First-principles data

Formula; Space group; Functional; Result; lab value
Li₂Te (lithium telluride); Pn-3m; DFT-r2SCAN; "density 2.16 g/cm3; formation energy ΔE_cp relative to the most competing phases 337 meV per atom; atomization energy per atom 2.67 eV atom⁻¹"; "Li2Te (Fm-3m): cohesive energy = 2.97 eV per atom (heats of formation); Li2Te (fluorite, Fm-3m): density = 3.39 g/cm³ (X-ray)"
PbICl3; C2/m; r2SCAN+rVV10; "density 4.64 g/cm3; formation energy ΔE_cp relative to the most competing phases 47 meV per atom; atomization energy per atom 2.63 eV atom⁻¹"; -
BiNa₂SbS₄; P2/m; r2SCAN, of the electrons alone, at long wavelengths; "refractive index (RI) 2.856; refractive index anisotropy (Δn) 0.849"; -
TlScO2; R-3m; DFT-HSE06; formation energy -2.4 eV atom⁻¹; -